r2SCAN+rVV10 shifted to the HSE06 gap gives C28H24Cd2N6O12 (P-1) an onset of direct absorption at 1 per μm of 3.74 eV, a calculated onset above band gap of 0.02 eV, an onset of direct absorption at 10 per μm of 4.02 eV, a direct absorption at 589 nm of 0.00 per μm and an efficiency of an ideal solar cell 0.5 μm thick by direct absorption of 0.4 %.